Computed values

rev-vdW-DF2 gives cyclo[CH(O)CH2CH2CHCHCH2CH2CH](ads) on Rh(111) a closest O(ads)–Rh(surf) contact of 2.10 Å, a closest C(ads)–Rh(surf) contact of 2.10 Å, an O–C bond length in the adsorbate of 1.44 Å and a max. C-C bond length (adsorbate) of 1.54 Å.